First-principles data

Task: estimate the PBE+D2 result for trigonal ScGe2SbTe5 (#156) (under uniaxial strain of +0.5% in the [11-20] direction).
Answer: electron effective mass 0.42 mₑ

Q: What does LDA give for tetragonal zirconium oxide sulfide (ZrOS) (#115)?
A: The electron effective mass is 1.04 mₑ.

Q: What does LDA give for a sheet of gallium monotelluride (GaTe)?
A: The electron effective mass is 0.26 mₑ.

Task: estimate the PBEsol result for tetragonal Pb2HfZrO6 (#87).
Answer: electron effective mass 0.30 mₑ

Task: estimate the LDA result for monoclinic Sc5AlN6 (#8).
Answer: electron effective mass 0.41 mₑ

Q: What does PBEsol give for cubic perovskite lead hafnium oxide?
A: The electron effective mass is 0.26 mₑ.

In the lab, SiO2 (amorphous) shows an electron mass of 0.5 m_e (film, tunnelling effective mass, thermally grown thin oxide, Fowler-Nordheim tunnelling).
Q: What does PBE+D3(BJ) give for SiO2 (C2/c) (-4.5% uniaxial strain along [010])?
A: The electron effective mass is 0.53 mₑ.

Q: What does PBE give for orthorhombic Ba2SrZr3O9 (#25)?
A: The electron effective mass is 0.54 mₑ.